Simulation summary

When Mg2ZnCl6 (space group C2/m) is calculated with PBE+D3(BJ), the computed band gap is 4.65 eV.
We ran rev-vdW-DF2 on WMoO6 (space group Pm) and found that its energy of formation is -2.15 eV per atom.
We ran PW91 on CrAsBr (space group R3m) and found that its largest spin moment on one atom is 2.537 μB.
We ran DFT (r2SCAN) on CoNiSi2 (space group Pmc21) and found that its density of states within about 0.2 eV of the Fermi level is 0.318 states/eV per atom.